DFT results

formula  space group  system  theory  remark  result
SrPt2Ag3  P6/mmm, No. 191  -  PBEsol  -  average volume per atom 20 Å^3/atom
HgZn2CdSSe3  Cm  +1.5% biaxial strain in the (001) plane, other dimensions held  Stillinger-Weber (force field)  -  lowest optical phonon frequency at Γ (imaginary shown as negative) 62.47 1/cm
CuInGa4S8  P-42m, No. 111  -  HSE06  -  calculated minimum direct band gap 2.141 eV
Ca6ZrSe8  Fm-3m, No. 225  -  r2SCAN  -  length of lattice vector a 11.78 angstrom; density 3.916 g/cm3; average nearest-neighbor distance ⟨dNN⟩ 2.847 angstrom
PdCuAl2  P4/mmm, No. 123  on the lattice of PdCuZn2  r2SCAN  -  calculated E_gap 0.0 eV
BaYZn3Ag  Cc, No. 9  -  PBEsol  -  average volume per atom 23 Å^3/atom
B4AsSb3  R3m, No. 160  -  TPSS  doubtful: it includes the strain energy of another functional's geometry  formation energy from the elements 0.3 eV per atom
AlGaTe3  Cc  +2% biaxial strain in the (100) plane  HSE06  doubtful  out-of-plane strain normal to (100) -0.678 %